Calculations on Ba2OSe (P4/nmm) with DFT-HSE06 yield a computed E_g (direct) of 3.07 eV.
Calculations on tetragonal TcCsO₄ with DFT-PBEsol yield a computed E_g (direct) of 3.69 eV.